Calculated properties

Mo4SSe7 (space group P3m1), neutral Mo vacancy (site 2 of 4), 36-atom cell by r2SCAN+rVV10 (remark: doubtful: the moment doesn't fit the electron count, so bands are partly filled on this k-mesh) → net μ$_{spin}$ per cell 0.625 μ_B, maximum site-projected spin moment 0.078 μ_B
VAl3O6 (space group R3), Cd substituting for V, 1 in 4 by revTPSS → net μ$_{spin}$ per cell 5 μ_B, maximum site-projected spin moment 1.552 μ_B